{"compound": "gallium nitride GaN", "system": "Mo_Ga defect, charge +3, no free-carrier scattering, 1e20 defects/cm³, averaged over directions", "method": "PBEsol (partly with r2SCAN force constants) + T-matrix and Boltzmann transport", "remark": "the same calculation in r2SCAN missed its lab check on dopants that give free carriers; from a small supercell, whose images affect the defect strongly", "lattice thermal conductivity at 300 K with defect scattering from the mass difference only [W/m-K]": 190}
{"compound": "4H-SiC", "space_group": "P63mc", "system": "Al on C's site, 4H polytype, hexagonal (h) C site, charge -1, no free-carrier scattering, averaged over directions", "method": "HSE06 (partly with r2SCAN force constants) + T-matrix and Boltzmann transport", "remark": "the same calculation in r2SCAN missed its lab check on dopants that give free carriers; the defect's scattering is probably a little low; rough, as it's largely extrapolated to long waves; from a small supercell, whose images affect the defect strongly", "lattice thermal conductivity at 300 K for a defect concentration of 1 × 10²¹ cm⁻³ [W/m-K]": 91.4}
{"compound": "alpha-Al2O3", "system": "Br_O defect, charge +1, no free-carrier scattering, 1e20 defects/cm³, averaged over directions", "method": "HSE06 (partly with r2SCAN force constants) + T-matrix and Boltzmann transport", "remark": "the same calculation in r2SCAN missed its lab check on dopants that give free carriers", "lattice thermal conductivity at 300 K with defect scattering from the mass difference only [W/m-K]": 30.9}
{"compound": "ZnInGaO4", "space_group": "R3m", "system": "P on Ga's site, ordered model, charge +2, no free-carrier scattering, 1e20 defects/cm³, averaged over directions", "method": "PBEsol (partly with r2SCAN force constants) + T-matrix and Boltzmann transport", "remark": "the same calculation in r2SCAN missed its lab check on dopants that give free carriers; the real, disordered material conducts heat much less well", "lattice thermal conductivity at 300 K with defect scattering from the mass difference only [W/m-K]": 22.8}
{"compound": "wurtzite AlN", "space_group": "P63mc", "system": "Pt on Al's site, charge -3, Pt relaxed off the site, no free-carrier scattering, averaged over directions", "method": "r2SCAN + T-matrix and Boltzmann transport", "remark": "this method missed its lab check on dopants that give free carriers; the defect's scattering is probably a little low", "κ_lat(300 K) at a defect concentration of 1×10¹⁷ cm⁻³ [W/m-K]": 339, "phonon heat conductivity for 1 × 10¹⁸ defects per cubic centimetre at 300 K [W/m-K]": 310, "300 K lattice thermal conductivity at a defect density of 1E19 cm-3 [W/m-K]": 215, "κ_latt(300 K) at a defect concentration of 1×10²⁰ cm⁻³ [W/m-K]": 76.8}
{"compound": "magnesium oxide MgO", "system": "Nb_Mg defect, neutral, 3 unpaired electrons, 1e20 defects/cm³", "method": "PBEsol (partly with r2SCAN force constants) + T-matrix and Boltzmann transport", "remark": "the same calculation in r2SCAN missed its lab check; leaves out scattering by the defect's spin or reorientation", "lattice thermal conductivity at 300 K with defect scattering from the mass difference only [W/m-K]": 44.7, "lattice thermal conductivity at 300 K with defect scattering from force-constant changes only [W/m-K]": 46.4}
{"compound": "indium phosphide InP", "system": "N_P defect, neutral", "method": "HSE06 (partly with r2SCAN force constants) + T-matrix and Boltzmann transport", "remark": "the same calculation in r2SCAN missed its lab check", "κ_lat(300 K) at a defect concentration of 1×10¹⁷ cm⁻³ [W/m-K]": 71.7, "phonon heat conductivity for 1 × 10¹⁸ defects per cubic centimetre at 300 K [W/m-K]": 71.2, "300 K lattice thermal conductivity at a defect density of 1E19 cm-3 [W/m-K]": 66.8, "κ_latt(300 K) at a defect concentration of 1×10²⁰ cm⁻³ [W/m-K]": 46.8, "lattice thermal conductivity at 300 K for a defect concentration of 1 × 10²¹ cm⁻³ [W/m-K]": 22.2}
{"compound": "α-Ga2O3", "system": "C_Ga defect, charge +1, C relaxed off the site, no free-carrier scattering, averaged over directions", "method": "r2SCAN + T-matrix and Boltzmann transport", "remark": "this method missed its lab check on dopants that give free carriers; the defect's scattering is probably a little low", "κ_lat(300 K) at a defect concentration of 1×10¹⁷ cm⁻³ [W/m-K]": 16.3, "phonon heat conductivity for 1 × 10¹⁸ defects per cubic centimetre at 300 K [W/m-K]": 16.3, "300 K lattice thermal conductivity at a defect density of 1E19 cm-3 [W/m-K]": 15.9, "κ_latt(300 K) at a defect concentration of 1×10²⁰ cm⁻³ [W/m-K]": 13.1, "lattice thermal conductivity at 300 K for a defect concentration of 1 × 10²¹ cm⁻³ [W/m-K]": 6.96}
{"compound": "gallium arsenide GaAs", "system": "Sn_Ga defect, charge +1, no free-carrier scattering, 1e20 defects/cm³", "method": "PBEsol (partly with r2SCAN force constants) + T-matrix and Boltzmann transport", "remark": "the same calculation in r2SCAN missed its lab check on dopants that give free carriers; the defect's scattering is probably a little low", "lattice thermal conductivity at 300 K with defect scattering from force-constant changes only [W/m-K]": 34.5}
{"compound": "β-Si3N4", "system": "Nb_Si defect, charge +1, no free-carrier scattering, 1e20 defects/cm³, averaged over directions", "method": "r2SCAN + T-matrix and Boltzmann transport", "remark": "this method missed its lab check on dopants that give free carriers; the defect's scattering is probably a little low; may not be converged in the phonon mesh; this method makes the pure crystal's conductivity far too high", "lattice thermal conductivity κL at 300 K for a boundary mean free path of 20 nm [W/m-K]": 17.5, "lattice thermal conductivity κL at 300 K for a boundary mean free path of 100 nm [W/m-K]": 31.4, "lattice thermal conductivity κL at 300 K for a boundary mean free path of 1000 nm [W/m-K]": 48.8}
{"compound": "BN", "space_group": "F-43m", "system": "Al_i defect, charge +3, no free-carrier scattering", "method": "HSE06 (partly with r2SCAN force constants) + T-matrix and Boltzmann transport", "remark": "the same calculation in r2SCAN missed its lab check on dopants that give free carriers; the defect's scattering is probably a little low", "κ_lat(300 K) at a defect concentration of 1×10¹⁷ cm⁻³ [W/m-K]": 900, "phonon heat conductivity for 1 × 10¹⁸ defects per cubic centimetre at 300 K [W/m-K]": 863, "300 K lattice thermal conductivity at a defect density of 1E19 cm-3 [W/m-K]": 657, "κ_latt(300 K) at a defect concentration of 1×10²⁰ cm⁻³ [W/m-K]": 309, "lattice thermal conductivity at 300 K for a defect concentration of 1 × 10²¹ cm⁻³ [W/m-K]": 113}
{"compound": "C", "space_group": "Fd-3m", "system": "Cu on C's site, charge -1, 2 unpaired electrons, no free-carrier scattering", "method": "PBEsol (partly with r2SCAN force constants) + T-matrix and Boltzmann transport", "remark": "the same calculation in r2SCAN missed its lab check on dopants that give free carriers; leaves out scattering by the defect's spin or reorientation; rough, as its spin state depends on the k-points", "κ_lat(300 K) at a defect concentration of 1×10¹⁷ cm⁻³ [W/m-K]": 2270, "phonon heat conductivity for 1 × 10¹⁸ defects per cubic centimetre at 300 K [W/m-K]": 2030, "300 K lattice thermal conductivity at a defect density of 1E19 cm-3 [W/m-K]": 1260, "κ_latt(300 K) at a defect concentration of 1×10²⁰ cm⁻³ [W/m-K]": 407}
{"compound": "cubic BAs", "space_group": "F-43m", "system": "S on As's site, charge +1, no free-carrier scattering, 1e20 defects/cm³", "method": "HSE06 (partly with r2SCAN force constants) + T-matrix and Boltzmann transport", "remark": "the same calculation in r2SCAN missed its lab check on dopants that give free carriers", "lattice thermal conductivity at 300 K with defect scattering from the mass difference only [W/m-K]": 286, "lattice thermal conductivity at 300 K with defect scattering from force-constant changes only [W/m-K]": 652}
{"compound": "gallium phosphide GaP", "system": "In_Ga defect, neutral, 1e20 defects/cm³", "method": "HSE06 (partly with r2SCAN force constants) + T-matrix and Boltzmann transport", "remark": "the same calculation in r2SCAN missed its lab check", "lattice thermal conductivity κL at 300 K for a boundary mean free path of 20 nm [W/m-K]": 7.03, "lattice thermal conductivity κL at 300 K for a boundary mean free path of 100 nm [W/m-K]": 15.8, "lattice thermal conductivity κL at 300 K for a boundary mean free path of 1000 nm [W/m-K]": 31.9}
{"compound": "zinc-blende GeSi", "system": "Cu_Ge defect, ordered model, charge -1, no free-carrier scattering", "method": "HSE06 (partly with r2SCAN force constants) + T-matrix and Boltzmann transport", "remark": "the same calculation in r2SCAN missed its lab check on dopants that give free carriers; rough, as its electronic state depends on the k-points; the real, disordered material conducts heat much less well; the force constants are rough", "κ_lat(300 K) at a defect concentration of 1×10¹⁷ cm⁻³ [W/m-K]": 130, "phonon heat conductivity for 1 × 10¹⁸ defects per cubic centimetre at 300 K [W/m-K]": 113, "300 K lattice thermal conductivity at a defect density of 1E19 cm-3 [W/m-K]": 73.4, "κ_latt(300 K) at a defect concentration of 1×10²⁰ cm⁻³ [W/m-K]": 30.3}